Computed values

- Zn2VO(PO4)2 (I4cm): r²SCAN+U n(O 2p) per atom summed over filled states 5.1, VBM-referenced center of mass of the occupied O 2p partial DOS -4.02 eV
- tantalum niobium germanide (TaNb2Ge6) (C222, No. 21): DFT (r2SCAN) n(Ta 5d) per atom summed over filled states 4.2, occupied Ta 5d band center relative to the Fermi level -2.80 eV, n(Nb 4d) per atom summed over filled states 4.5, occupied Nb 4d band center relative to the Fermi level -2.70 eV, n(Ge 4s) per atom summed over filled states 1.3, occupied Ge 4s band center relative to the Fermi level -8.93 eV
- thallium barium thorium selenide (Tl2BaThSe4) (P2/m, No. 10): r²SCAN+rVV10 n(Tl 6s) per atom summed over filled states 1.9, VBM-referenced center of mass of the occupied Tl 6s partial DOS -4.75 eV, n(Tl 6p) per atom summed over filled states 0.9, n(Ba 5p) per atom summed over filled states 6.0, VBM-referenced center of mass of the occupied Ba 5p partial DOS -12.70 eV, n(Th 6d) per atom summed over filled states 2.3
- Sc-Mg-Ag compound Sc5MgAg4 (P4/mmm, No. 123): DFT (r2SCAN) n(Sc 3d) per atom summed over filled states 1.9, occupied Sc 3d band center relative to the Fermi level -1.55 eV, n(Ag 4d) per atom summed over filled states 9.7, occupied Ag 4d band center relative to the Fermi level -5.35 eV